r²SCAN run on PtAl2 (Fm-3m), CaF2 prototype, tensile axis ∥ [211], all other σ_ij = 0 finished: lowest phonon frequency at 5% tensile strain (small-supercell wavevectors, translational modes excluded, negative if imaginary) = 1.63 THz, lowest phonon frequency at 6.2% tensile strain (small-supercell wavevectors, translational modes excluded, negative if imaginary) = 1.17 THz